Simulation summary

[r2SCAN] tetragonal InSc3N4 (I4/mmm, #139), neutral In vacancy (V_In), 32-atom cell, from the pure elements: energy of formation = 5.1 eV
[r2SCAN] TiNbSi4 (Amm2), neutral Ti vacancy, 30-atom cell, from the pure elements: energy of formation = 2.2 eV
[PBE] tetragonal ZnBe3O4 (I-42m, #121), neutral Zn vacancy (V_Zn), under +0.5% of biaxial strain in the (001) plane, 32-atom cell, from the pure elements (remark: doubtful: it includes the strain energy of another functional's geometry): energy of formation = 4.7 eV
[r2SCAN] rhombohedral Zn2SSe (R3m, #160), neutral Se vacancy (V_Se), 28-atom cell, from the pure elements: energy of formation = 3.5 eV
[SCAN] trigonal OsTiP (P31m, #157), neutral P vacancy (V_P) (next to 6 Os and 3 Ti), 27-atom cell, from the pure elements (remark: doubtful: it includes the strain energy of another functional's geometry): energy of formation = 1.5 eV
[r2SCAN] tetragonal Al2RhRu (P4/mmm, #123), neutral Rh vacancy (V_Rh), 32-atom cell, from the pure elements (remark: doubtful: it includes the strain energy of another functional's geometry): energy of formation = 2.7 eV
[PBE] α-cristobalite SiO2 (P41212), neutral O vacancy, 24-atom cell, Si-rich: energy of formation = 0.8 eV
[PBEsol] wurtzite GaN (P63mc), neutral N vacancy, 36-atom cell, Ga-rich: energy of formation = 2.7 eV
[r2SCAN] Hf4SeS3Te4, neutral Se-on-Te antisite defect (Se_Te) (site 1 of 2) in a sheet, 36-atom cell, from the pure elements (remark: doubtful: it includes the strain energy of another functional's geometry): energy of formation = -1.0 eV
[PBE] SbP, neutral Sb vacancy (V_Sb) in a sheet, under +4.5% of biaxial strain in its plane, 32-atom cell, Sb-rich: energy of formation = 0.8 eV
[PET-OMat-S (machine-learned potential)] orthorhombic WGeSi (Fmm2, #42), neutral Si-on-Ge antisite defect (Si_Ge) (next to 1 Ge, 4 Si and 5 W), 27-atom cell, from the pure elements: energy of formation = -0.6 eV
[PET-OMat-S (machine-learned potential)] hexagonal CSi5 (P-6m2, #187), neutral Si vacancy (V_Si) (site 4 of 5), 36-atom cell, C-rich: energy of formation = 2.1 eV
[PBEsol] tetragonal Ag2MgSiS4 (I-4, #82), neutral Si-on-S antisite defect (Si_S), 32-atom cell, from the pure elements: energy of formation = 3.6 eV
[AM05] FeSi-type RuSi (P213, #198), neutral Si vacancy (V_Si), 32-atom cell, Si-rich (remark: doubtful: it includes the strain energy of another functional's geometry): energy of formation = 3.6 eV
[MACE-MPA-0+D3(BJ) (machine-learned potential)] SnGeSi2O8 (Cmmm), neutral O vacancy (next to 1 Ge and 2 Si), 24-atom cell, from the pure elements: energy of formation = 4.6 eV
[LAK] trigonal Zn2BeS3 (P3m1, #156), neutral Zn vacancy (V_Zn) (site 1 of 2), 24-atom cell, from the pure elements (remark: doubtful: it includes the strain energy of another functional's geometry): energy of formation = 4.5 eV
[PET-OMat-S (machine-learned potential)] hexagonal W2Zr3Si3 (P63/mcm, #193), neutral Zr-on-W antisite defect (Zr_W), 32-atom cell, from the pure elements: energy of formation = -0.6 eV
[PBEsol] rhombohedral CdSiAs2 (R3m, #160), neutral Si vacancy (V_Si), 28-atom cell, from the pure elements: energy of formation = -0.3 eV
[PBE] Hf3Ge2 (P4/mbm), neutral Hf interstitial, 40-atom cell, Ge-rich (remark: doubtful: it includes the strain energy of another functional's geometry): energy of formation = 6.1 eV
[PET-OMat-S (machine-learned potential)] trigonal PdTiGe (P31m, #157), neutral Ti vacancy (V_Ti), 27-atom cell, from the pure elements: energy of formation = 2.0 eV
[vdW-DF-C09] trigonal MoTaN2 (P3m1, #156), neutral Mo-on-Ta antisite defect (Mo_Ta) (site 2 of 2), 32-atom cell, from the pure elements (remark: doubtful: it includes the strain energy of another functional's geometry): energy of formation = 0.7 eV
[PBEsol] hexagonal TiWSe4 (P-6m2, #187), neutral Se vacancy (V_Se) (next to 3 Ti), 24-atom cell, from the pure elements (remark: doubtful: it includes the strain energy of another functional's geometry): energy of formation = 1.3 eV
[SevenNet-0 (machine-learned potential)] orthorhombic Ge7Si (Amm2, #38), neutral Ge-on-Si antisite defect (Ge_Si), 32-atom cell, Si-rich: energy of formation = 0.1 eV
[LDA] rock-salt HfC (Fm-3m, #225), neutral Hf vacancy (V_Hf), 32-atom cell, Hf-rich: energy of formation = 9.7 eV
[LDA] monoclinic AlGa2In2P5 (Cm, #8), neutral P vacancy (V_P) (site 5 of 5), 30-atom cell, from the pure elements (remark: doubtful: it includes the strain energy of another functional's geometry): energy of formation = 3.3 eV
[PET-OMat-S+D3(BJ) (machine-learned potential)] monoclinic TiZrHf2O8 (C2/m, #12), neutral Hf vacancy (V_Hf), 36-atom cell, from the pure elements: energy of formation = 17.0 eV
[r2SCAN] GaAlAs2 (Cm), neutral Al vacancy (site 1 of 3), 36-atom cell, from the pure elements: energy of formation = 4.3 eV
[r2SCAN+D3(BJ)] inverse spinel Ga2MgO4 (Imma, #74), neutral Ga-on-Mg antisite defect (Ga_Mg), 28-atom cell, from the pure elements (remark: doubtful: it includes the strain energy of another functional's geometry): energy of formation = 4.0 eV
[vdW-DF-cx] beta-Nb2N, neutral interstitial O atom (O_i), 27-atom cell, N-rich (remark: doubtful: it includes the strain energy of another functional's geometry): energy of formation = -1.6 eV
[PBEsol] hexagonal AlGaTi4C2 (P-6m2, #187), neutral Ti-on-Al antisite defect (Ti_Al), 32-atom cell, from the pure elements: energy of formation = 1.3 eV
[PET-OMat-S (machine-learned potential)] AlN (F-43m), neutral N vacancy, 32-atom cell, Al-rich: energy of formation = 1.4 eV
[rev-vdW-DF2] tetragonal AlBAs2 (P-4m2, #115), neutral B vacancy (V_B), 32-atom cell, from the pure elements (remark: doubtful: it includes the strain energy of another functional's geometry): energy of formation = 1.0 eV